Computed values

crystal, space group, case, functional, remark, result
MgCdZn2S4, P3m1, "neutral Cd vacancy, 32-atom cell, from the pure elements", PET-OMat-S+D3(BJ) (machine-learned potential), -, defect formation energy 3.57 eV
Mg2GeSiN4, Pc, "neutral vacant nitrogen site (VN) (site 3 of 4), 32-atom cell, chemical potentials of the pure elements", MACE-MPA-0+D3(BJ) (machine-learned potential), -, defect formation energy 3.54 eV
Si2CGe(11-20), R3m, film thickness 8.3 Å, revPBE+D3(BJ), doubtful: it includes the strain energy of another functional's geometry, surface energy 0.90 J/m2
SiC7, P-43m, -, GFN1-xTB (tight binding), -, bulk modulus 393 GPa
GaLuO3, Cm, "neutral Lu vacancy (6-fold site), 30-atom cell, from the pure elements", r²SCAN+D4, doubtful: it includes the strain energy of another functional's geometry, defect formation energy 11.72 eV
CoNiAl2(110), P4/mmm, film thickness 6.1 Å, DFT-PBE, -, surface energy 1.78 J/m2
BaCuP, P63/mmc, "(11-20) surface, 6.3 Å film", DFT-PBE, -, ionization energy 3.19 eV
PdNiGaAl(110), P4mm, film thickness 6.2 Å, DFT-PBE, -, density of states within about 0.2 eV of the Fermi level 0.456 states/eV per atom
Ru2PtAg, P3m1, -, MACE-MPA-0 (machine-learned potential), -, shear modulus (Hill average) 86.83 GPa; Young's modulus (Hill average) 229.6 GPa; elastic constant C11 432.8 GPa; elastic constant C12 163.6 GPa; elastic constant C13 114.5 GPa; elastic constant C33 317.4 GPa
CoAgAs4, R-3m, -, DFT-PBE, -, density of states within about 0.2 eV of the Fermi level 0.448 states/eV per atom
FeCo4ZnO8, R3m, -, DFT-PBEsol, -, density 6.231 g/cm³; mean distance to the nearest neighbour 1.906 Å; lattice constant a 5.680 Å; lattice constant c 13.88 Å; mean distance from Fe to its 4 nearest neighbours 1.906 Å; mean distance from Co to its 4 nearest neighbours 1.904 Å
PtPb, P63/mmc, -, DFT-PBE, -, density of states within about 0.4 eV of the Fermi level 0.454 states/eV per atom
MoSSe, P-6m2, "substitutional antimony on the selenium site (SbSe), 1 out of 8", PBE+D3(BJ), doubtful, net spin moment of the cell 0.456 μB; largest spin moment on one atom 0.055 μB
KBiS2, R-3m, "(11-20) surface, 8.2 Å film", DFT-PBEsol, -, surface energy 0.36 J/m2
GaAl6PAs6, Imm2, "neutral Ga interstitial, 28-atom cell", DFT-PBE, -, theoretical gap between filled and empty levels 0.000 eV
Ca3Ag3P2As, P-62m, "(10-10) surface, 18.1 Å film", DFT-PBEsol, -, theoretical band gap 0.00 eV